First-principles data

Within RPBE//rev-vdW-DF2, the reaction TaCl5* → TaCl4* + Cl* on Al-terminated Al3Ta(110) (remark: the program warned about an electronic state) is found to have an activation barrier relative to the adsorbed reactant of 0.31 eV and a transition-state energy relative to the gas-phase reactant of -0.62 eV.